DFT results

## SnGe<sub>2</sub>SiO<sub>8</sub> in Cmmm
G0W0+BSE results
n(589 nm) with excitonic effects: 1.930

## ScAl<sub>3</sub>N<sub>4</sub> in Amm2, (010) in-plane biaxial strain of +2%
G0W0+BSE results
n(589 nm) with excitonic effects: 2.349

## Sr<sub>3</sub>SiO<sub>5</sub> in P-43m, lattice fixed to that of Ba<sub>3</sub>SiO<sub>5</sub>
G0W0+BSE results
n(589 nm) with excitonic effects: 1.811
experiment: unstrained Sr3SiO5 (P4/ncc): refractive index 1.795 (at 589 nm, greatest principal value)

## inverse spinel Mg<sub>2</sub>SnO<sub>4</sub> in Imma
HSE06+BSE results
n(589 nm) with excitonic effects: 1.878

## ZnAl<sub>2</sub>O<sub>4</sub> spinel, (110) in-plane biaxial strain of -1%
HSE06+BSE results
n(589 nm) with excitonic effects: 1.828
experiment: unstrained ZnAl2O4 (gahnite, Fd-3m): refractive index 1.8 (at 589 nm, approximate value)

## BiNbO<sub>4</sub> in C2/c, (001) in-plane biaxial strain of -1%
HSE06+BSE results
n(589 nm) with excitonic effects: 2.647

## anatase-type SnO<sub>2</sub>
HSE06+BSE results
n(589 nm) with excitonic effects: 1.985
experiment: SnO2 (P42/mnm): refractive index 2 (mean index)

## MgAl<sub>2</sub>O<sub>4</sub> in Cmcm
G0W0+BSE results
n(589 nm) with excitonic effects: 1.765
experiment: MgAl2O4 (spinel, Fd-3m): refractive index 1.72 (visible light)

## sinoite (Si<sub>2</sub>N<sub>2</sub>O), (010) in-plane biaxial strain of -1.5%
HSE06+BSE results
n(589 nm) with excitonic effects: 1.898
experiment: unstrained Si2N2O (sinoite, Cmc21): refractive index 1.74 (at 589 nm, least principal value)

## zinc blende AlN
G0W0+BSE results
n(589 nm) with excitonic effects: 2.198
experiment: AlN (wurtzite, P63mc): refractive index 2.15 (300 K, infrared)

## Sc<sub>3</sub>GaO<sub>6</sub> in P-3m1, lattice fixed to that of Sc<sub>3</sub>InO<sub>6</sub>
G0W0+BSE results
n(589 nm) with excitonic effects: 2.090

## MgInCl<sub>3</sub> in Pm-3m
HSE06+BSE results
n(589 nm) with excitonic effects: 2.265

## KLiTe in P-6m2
HSE06+BSE results
n(589 nm) with excitonic effects: 2.529

## Sc<sub>2</sub>ZnSnO<sub>6</sub> in R3, uniaxial strain ∥ [0001]: +2%, transverse dimensions constant
G0W0+BSE results
n(589 nm) with excitonic effects: 2.122

## K<sub>2</sub>NaI<sub>3</sub> in Immm
HSE06+BSE results
n(589 nm) with excitonic effects: 1.980

## K2NiF4-type Ba<sub>2</sub>ZrO<sub>4</sub>, external pressure of 12 GPa
HSE06+BSE results
n(589 nm) with excitonic effects: 2.180

## Sr2SiF8 in C2/m, +1% uniaxial strain along [001]
HSE06+BSE results
n(589 nm) with excitonic effects: 1.496

## rhombohedral BiAlO<sub>3</sub>
HSE06+BSE results
n(589 nm) with excitonic effects: 2.586

## MgY<sub>2</sub>HfO<sub>6</sub> in R-3
HSE06+BSE results
n(589 nm) with excitonic effects: 2.096

## AuAlSe2 in P42/m, on the lattice of AgAlSe2
HSE06+BSE results
n(589 nm) with excitonic effects: 2.498

## AuAlS<sub>2</sub> in R-3m
G0W0+BSE results
n(589 nm) with excitonic effects: 2.995

## BaBi2ZrO6 in R-3, at 3 GPa
HSE06+BSE results
n(589 nm) with excitonic effects: 2.376

## RbLiBr<sub>2</sub> in Immm, external pressure of 6 GPa
HSE06+BSE results
n(589 nm) with excitonic effects: 1.903

## wolframite-type GaTaO<sub>4</sub> in P2/c, (001) in-plane biaxial strain of +1.2%
G0W0+BSE results
n(589 nm) with excitonic effects: 2.193

## SrCaO<sub>2</sub> in R-3m
HSE06+BSE results
n(589 nm) with excitonic effects: 2.030

## Mg<sub>3</sub>ZnO<sub>4</sub> in Pm-3m, external pressure of 10 GPa
HSE06+BSE results
n(589 nm) with excitonic effects: 1.841

## pyrochlore Lu<sub>2</sub>Ge<sub>2</sub>O<sub>7</sub> in Fd-3m
HSE06+BSE results
n(589 nm) with excitonic effects: 2.066

## BiGaO<sub>3</sub> in Pmc2<sub>1</sub>
HSE06+BSE results
n(589 nm) with excitonic effects: 2.421

## MgCdS<sub>2</sub> in R3m, uniaxial strain ∥ [0001]: +1%, transverse dimensions constant
G0W0+BSE results
n(589 nm) with excitonic effects: 2.328

## β-Si<sub>3</sub>N<sub>4</sub>
HSE06+BSE results
n(589 nm) with excitonic effects: 2.145
experiment: refractive index 2.02 (β, single crystal, at 589 nm, in the basal plane, immersion)

## ZrO2 in P42/nmc, +3% shear strain between [100] and [001]
HSE06+BSE results
n(589 nm) with excitonic effects: 2.335
experiment: ZrO2 (tetragonal, P42/nmc): refractive index 2.05 (film, visible region, approximate)

## FrHO in Cmc21
HSE06+BSE results
n(589 nm) with excitonic effects: 1.857